Computed values

At the r2SCAN level, Th2Sb2AsS [P4mm] shows a line resistivity at 8 nm linewidth and 300 K (square cross-section, r2SCAN) of 28.9 micro-ohm cm.
According to r2SCAN, NiNaSb2 [P-3m1] has a line resistivity at 8 nm linewidth and 300 K (square cross-section, r2SCAN) of 29.2 micro-ohm cm.
According to r2SCAN, Li7B2 [P-6m2] has a line resistivity at 8 nm linewidth and 300 K (square cross-section, r2SCAN) of 17.2 micro-ohm cm.
At the r2SCAN level, W3SiP2 [P-62m] shows a line resistivity at 8 nm linewidth and 300 K (square cross-section, r2SCAN) of 18.1 micro-ohm cm.
At the r2SCAN level, Be3Li2Si [P6_3/mmc] shows a line resistivity at 8 nm linewidth and 300 K (square cross-section, r2SCAN) of 37.7 micro-ohm cm.
According to r2SCAN, CuSrGe [P-6m2] has a line resistivity at 8 nm linewidth and 300 K (square cross-section, r2SCAN) of 25.7 micro-ohm cm.
According to r2SCAN, Ti2CdC [P63/mmc] has a line resistivity at 8 nm linewidth and 300 K (square cross-section, r2SCAN) of 19.7 micro-ohm cm.
At the r2SCAN level, SnLuLa2 [P4/mmm] shows a line resistivity at 8 nm linewidth and 300 K (square cross-section, r2SCAN) of 86.3 micro-ohm cm.